compound; case; method; remark; smallest-magnitude principal component of A(²⁷Al) [MHz]; intermediate-magnitude principal component of A(²⁷Al) [MHz]; principal ²⁷Al hyperfine coupling of largest magnitude [MHz]
sapphire (aluminum(III) oxide); native oxygen interstitial (O_i), charge +1, spin 1/2, about C1 symmetry, nucleus: Al with 6 O at 1.81 to 1.98 Å, 2.44 Å from the atom with the most spin; HSE06 hybrid DFT; the isotropic part lacks core polarization; 3.33; 3.57; 8.30